DFT results

compound & space group & system & method & remark & result \\
\hline
Gd2TiRuO7 & Fd-3m, no. 227 & random solid solution & HSE06 & - & calculated band-gap energy 1.94 eV \\
GaZnCuSe3 & Cm, no. 8 & - & r²SCAN & - & √⟨u_a²⟩ of Ga at 298 K 0.097 angstrom; RMS atomic displacement (Ga, b axis, 298 K) 0.101 angstrom; root-mean-square displacement of gallium along the c axis at 298 K 0.102 angstrom; √⟨u_a²⟩ of Se at 298 K 0.095 angstrom; RMS atomic displacement (Se, b axis, 298 K) 0.098 angstrom; root-mean-square displacement of selenium along the c axis at 298 K 0.097 angstrom \\
SnRuCoMn & F-43m, no. 216 & - & r2SCAN + spin-orbit coupling & - & μ_orb of Sn (spins ∥ [110]) 0.001 Bohr magnetons \\
MnNbP & Pnma, no. 62 & - & r2SCAN + spin-orbit coupling & - & magnetic anisotropy energy density 0.12 MJ/m³; magnetocrystalline anisotropy energy 0.030 meV per magnetic atom \\
2D heterostructure BiTeBr/WSeS & - & - & HSE06 with a spin-orbit shift & - & calculated E_g(WSeS) 1.904 eV; calculated E_g(BiTeBr) 1.226 eV \\
CaMnCoC2 & I-4m2 & - & r2SCAN + spin-orbit coupling & - & magnetic anisotropy energy density 0.89 MJ/m³; magnetocrystalline anisotropy energy 0.33 meV per magnetic atom \\
OsY6SrBr12 & R-3, no. 148 & - & r2SCAN+rVV10 & - & EFG V_zz (Os) 23.1 ×10²¹ V/m²; (V_xx − V_yy)/V_zz at the Os site 0.00; abs(C_Q) for Os 481 MHz; highest ν_NQR(Os) 240 MHz \\
anti-ReO3 copper nitride & - & O_{N} defect, in equilibrium with the phases into which the crystal would decompose & r2SCAN with HSE06 band edges & - & formation energy E_f of the defect with charge +1 for a Fermi level at the top of the valence band 0.23 eV \\
MgIrPdZn & Pmmm & - & r²SCAN & - & abs(C_Q) for Ir 140 MHz; highest ν_NQR(Ir) 74.1 MHz \\
Mn2AgRb3Br9 & P-3m1, no. 164 & - & r²SCAN & - & Curie point temperature 328 K; mean-field ordering temperature 409 K; Weiss constant θ 409 K; spin wave (SW) bandwidth W_SW 69 meV; spin-wave stiffness 384 meV Å²; exchange constant A 3.1 pJ/m \\
Fe2MnSc2 & Pmmn, no. 59 & - & r2SCAN + spin-orbit coupling & - & Mn orbital magnetic moment (spin quantization axis along b) 0.012 Bohr magnetons; Fe orbital magnetic moment (spin quantization axis along b) 0.047 Bohr magnetons; scandium orbital moment m_orb for S ∥ c -0.004 Bohr magnetons; manganese orbital moment m_orb for S ∥ c 0.003 Bohr magnetons; iron orbital moment m_orb for S ∥ c 0.048 Bohr magnetons \\
AuCdFrS2 & Cmme, no. 67 & - & r2SCAN+rVV10 & - & EFG V_zz (Au) -53.5 ×10²¹ V/m²; (V_xx − V_yy)/V_zz at the Au site 0.40 \\
Al3Sc5Y & P63/mcm, no. 193 & - & r²SCAN & - & Curie point temperature 90 K \\
MnCuSrS3 & P21/m, no. 11 & - & r2SCAN + spin-orbit coupling & - & Mn orbital magnetic moment (spin quantization axis along b) -0.003 Bohr magnetons; local orbital moment on Mn with [1 0 −0.09] as the spin quantisation axis -0.004 Bohr magnetons \\
HfAuN & I4/mmm, no. 139 & - & r²SCAN & - & abs(C_Q) for Hf 1871 MHz; highest ν_NQR(Hf) 401 MHz \\
HgLaNa2F8 & P-1, no. 2 & - & r²SCAN & - & EFG V_zz (Hg) -11.5 ×10²¹ V/m²; (V_xx − V_yy)/V_zz at the Hg site 0.54; abs(C_Q) for Hg 108 MHz; highest ν_NQR(Hg) 56.3 MHz \\
PtCa2SrBa & P4/mmm, no. 123 & - & r²SCAN & - & EFG V_zz (Pt) 8.61 ×10²¹ V/m²; (V_xx − V_yy)/V_zz at the Pt site 0.00 \\
Ti3Mn5Ca3Sr5O24 & P1, no. 1 & - & r²SCAN & - & Weiss constant θ -217 K \\
cubic ZnTe(110) grown on cubic Cu2O(110) & - & - & r2SCAN+rVV10 & - & interface dipole potential 0.12 eV \\
Al5O3N3 & Pmm2, no. 25 & - & r²SCAN & - & powder SHG coefficient 0.31 pm/V; d_max for E(2ω) ∥ E(ω) 0.70 pm/V; Miller δ 0.023 pm/V \\
MgZr2C & R3m & - & r²SCAN & - & hull distance 33 meV per atom; E_coh per atom 5.70 eV/atom; density of states at the Fermi level 0.46 per eV per atom; Sommerfeld constant without mass enhancement 4.32 mJ/(mol K²); mass density 4.75 g/cm3 \\
Sn2UNa3Se6 & C2/m, no. 12 & - & r2SCAN+rVV10 & - & hull distance 10 meV per atom \\
3R-molybdenum sulfide selenide & R3m, no. 160 & Se_{Mo} defect & HSE06 & - & (-/0) thermodynamic transition level above the valence band edge 0.52 eV; (-/0) thermodynamic transition level below the conduction band edge 0.85 eV; (2-/-) thermodynamic transition level above the valence band edge 1.16 eV; (2-/-) thermodynamic transition level below the conduction band edge 0.21 eV \\
AuCuRhY & Pmmm, no. 47 & - & r²SCAN & - & EFG V_zz (Au) 17.0 ×10²¹ V/m²; (V_xx − V_yy)/V_zz at the Au site 0.60; abs(C_Q) for Au 225 MHz; highest ν_NQR(Au) 119 MHz \\
Ta6Sr3Si4O26 & P-62m, no. 189 & v_{Ta} defect & DD-RSH-CAM & - & (2+/3+) thermodynamic transition level above the valence band edge 1.96 eV \\
Cu2IrNi & C2/m, no. 12 & - & r²SCAN & - & EFG V_zz (Ir) 6.41 ×10²¹ V/m²; (V_xx − V_yy)/V_zz at the Ir site 0.73 \\
AuAg4Mg & C2/m, no. 12 & - & r²SCAN & - & EFG V_zz (Au) 6.97 ×10²¹ V/m²; (V_xx − V_yy)/V_zz at the Au site 0.10 \\
Ag4GeO5 & I4 & - & r2SCAN shifted to the HSE06 gap & - & real part of the complex refractive index at 589 nm 1.27 \\
AuHf4SiC2 & P-6m2, no. 187 & - & r²SCAN & - & EFG V_zz (Au) -44.2 ×10²¹ V/m²; (V_xx − V_yy)/V_zz at the Au site 0.00; abs(C_Q) for Au 585 MHz; highest ν_NQR(Au) 293 MHz \\
IrAuI4 & C2/c, no. 15 & 193Ir Mössbauer spectrum & r2SCAN+rVV10 & - & Ir quadrupole splitting 0.49 mm/s; EFG V_zz (Ir) 3.17 ×10²¹ V/m²; (V_xx − V_yy)/V_zz at the Ir site 0.21 \\
tetragonal strontium zirconate & - & Fe_{Zr} defect, in the growth that favours it most & r2SCAN with HSE06 band edges & further charges may be stable; The perfect crystal gains by a distortion that a defect or a carrier set off in another calculation, so it is probably unstable at 0 K, and these numbers are for the undistorted form & formation energy (E_F = E_g/2) 0.26 eV \\
Bi3In2Rb3 & Cmcm, no. 63 & - & r2SCAN+rVV10 & - & Fermi-level density of states g(E_F) in the presence of SOC 0.05 per eV per atom \\